Calculated properties

formula  symmetry  system  method  remark  result
wurtzite gallium(III) nitride  P63mc, no. 186  Mn–B complex (Mn_{Ga}–B_{Ga}), charge 0, C1 symmetry, local vibrational mode: the 2nd highest of 9  r2SCAN meta-GGA  may lie within the host's longitudinal optical band  kinetic energy distribution (KED) fraction for the B atom in the defect 0.36; fraction of the mode's kinetic energy on one N atom 1.68 Å from the defect B atom 0.16; fraction of the mode's kinetic energy on one N atom 1.66 Å from the defect B atom 0.08; fraction of the mode's kinetic energy on one N atom 1.62 Å from the defect B atom 0.08; vibration angle of the defect's B atom with respect to the c-axis 77 °
A-type lanthana  -  vacancy–Si complex (V_{La}–Si_{La}), charge -2, C1 but nearly Cs symmetry, local vibrational mode: the 2nd highest of 5, mainly a stretch of O-Si  r2SCAN meta-GGA  -  fraction of the mode's kinetic energy on one O atom 1.65 Å from the defect Si atom 0.50; kinetic energy distribution (KED) fraction for the Si atom in the defect 0.30; fraction of the mode's kinetic energy on one O atom 1.64 Å from the defect Si atom 0.16; vibration angle of the defect's Si atom with respect to the c-axis 39 °
zinc-blende gallium(III) arsenide  F-43m, no. 216  S–Be complex (S_{As}–Be_{Ga}), charge 0, C3v symmetry, local vibrational mode: the 2nd highest of 2  r2SCAN meta-GGA  -  kinetic energy distribution (KED) fraction for the Be atom in the defect 0.87; fraction of the mode's kinetic energy on an As atom 2.30 Å from the defect's Be (largest fraction among 3 such atoms) 0.03; fraction of the mode's kinetic energy on an As atom 2.30 Å from the defect's Be (2nd largest fraction among 3 such atoms) 0.03; mode kinetic energy fraction on As at 2.30 Å from the defect Be atom (3rd highest value among 3 such neighbors) 0.03; vibration angle of the defect's Be atom from a ⟨111⟩ direction 0 °
α-Al2O3  R-3c  Ca on Al's site next to Si on Al's site, charge -2, C1 symmetry, local vibrational mode: the only one, mainly a stretch of O-Si  r2SCAN meta-GGA  -  fraction of the mode's kinetic energy on one O atom 1.66 Å from the defect Si atom 0.51; kinetic energy distribution (KED) fraction for the Si atom in the defect 0.18; fraction of the mode's kinetic energy on a nearby O atom 0.09
cubic yttria  -  H–Hf complex (H_{i}–Hf_{Y}), charge 0, C1 symmetry, local vibrational mode: the 2nd highest of 3  r2SCAN meta-GGA  -  kinetic energy distribution (KED) fraction for the H atom in the defect 0.97; vibration angle of the defect's H atom from a ⟨111⟩ direction 16 °
HfZrO4 (HZO)  Pc, no. 7  Si–N complex (Si_{Hf}–N_{O}), polar orthorhombic phase, Hf and Zr in alternate (001) planes, charge -1, at a 4-fold site of O, C1 symmetry, local vibrational mode: the highest of 3, mainly a stretch of Si-N  r2SCAN meta-GGA  -  kinetic energy distribution (KED) fraction for the N atom in the defect 0.59; kinetic energy distribution (KED) fraction for the Si atom in the defect 0.32; fraction of the mode's kinetic energy on one O atom 1.64 Å from the defect Si atom 0.05
molybdenite (molybdenum disulphide)  P63/mmc, no. 194  W–N complex (W_{Mo}–N_{S}), 2H polytype, at the measured lattice, charge -1, Cs symmetry, local vibrational mode: the highest of 4  r2SCAN meta-GGA  -  kinetic energy distribution (KED) fraction for the N atom in the defect 0.91; fraction of the mode's kinetic energy on a nearby S atom 0.04; squared amplitude of the normalized mass-weighted eigenvector on a W atom 2.00 Å from the defect N 0.02; vibration angle of the defect's N atom with respect to the c-axis 34 °
wurtzite zinc(II) oxide  -  vacancy–N complex (V_{O}–N_{O}), charge +1, Cs symmetry, local vibrational mode: the 3rd highest of 3 found about its light atoms, mostly of atoms other than the defect's N, in a phonon gap  r2SCAN meta-GGA  -  squared amplitude of the normalized mass-weighted eigenvector on a Zn atom 1.90 Å from the defect N 0.17; mode KE fraction on one Zn at 1.93 Å from defect N (higher of 2 values) 0.17; kinetic energy fraction of the mode localized on the smaller contributor of the 2 Zn neighbors at 1.93 Å from the defect N 0.15; squared amplitude of the normalized mass-weighted eigenvector on a Zn atom 1.87 Å from the defect N 0.14